Formula; Symmetry; Functional; Remark; Energy of mixing from Y2OBr2 and Y2OI2 in the C2/m structure [meV/atom]
ordered Y₂OI₀.₅Br₁.₅; Cm, monoclinic; vdW-DF-cx; doubtful: it includes the strain energy of another functional's geometry; 3.615